Calculated properties

[HSE06 on r²SCAN+rVV10 geometries] a free-standing (011) film of 8 cation layers cut from polar orthorhombic (Pca21) HfO2, polar axis c, bare, faces named by its polarization as cut (remark: not checked against measurements; the film left that phase as it relaxed, and what it became depends on the search): slab energy in excess of the bulk crystal divided by the total area of both surfaces = 1.314 J/m², energy measured from that of the bulk P21/c monoclinic structure = 453.1 meV per cation, vacuum level difference between the polar faces (positive minus negative) = 0.00 eV
[LDA on r²SCAN+rVV10 geometries] vacuum-separated ZrO2 (001) slab containing 6 cation planes and constructed from the non-centrosymmetric orthorhombic structure (space group Pca2_1), polar axis c, each side gains 2 HCl for every 27 Å² cell, face names follow the film's polarization when cut (remark: not checked against measurements; the film left that phase as it relaxed, and what it became depends on the search): slab energy in excess of the bulk crystal and free HCl at 0 K, divided by the total area of both surfaces = -0.491 J/m², relative energy (references: bulk monoclinic P21/c and free HCl, 0 K) = -96.3 meV per cation
[one-shot HSE06 on r²SCAN+rVV10 orbitals and geometries] vacuum-separated Hf0.5Zr0.5O2 (011) slab containing 8 cation planes and constructed from the non-centrosymmetric orthorhombic structure (space group Pca2_1), P ∥ c, alternating Hf/Zr planes, 1×2 cell, 1 adsorbed F⁻ (+ face) and 1 O → F (− face) per 75 Å² (remark: not checked against measurements; includes the effect of the field from its faces' net charge): area-normalized excess energy ΔE/2A (average of both faces, relative to the crystal and free HF and H2O at 0 K) = 1.155 J/m², E_rel w.r.t. bulk monoclinic P21/c, HF(g) and H2O(g) at 0 K = 404.0 meV per cation